First-principles data

1. reactant complex of the gas-phase oxidative addition Ir(C2H4)Cp + N2H4 → Ir(C2H4)(NH2)2Cp, in the singlet electronic state: ωB97X-D3(BJ) ΔS(298 K, 1 bar) relative to separated reactants -172.5 J/(mol K), sum of Hirshfeld charges on the atoms of the first reactant -0.24 e
2. entrance-channel complex of the gas-phase ScClF2 + HF → ScF3 + HCl protolysis, in the singlet electronic state: ωB97X-D3(BJ) ΔS(298 K, 1 bar) relative to separated reactants -130.1 J/(mol K), sum of Hirshfeld charges on the atoms of the first reactant -0.10 e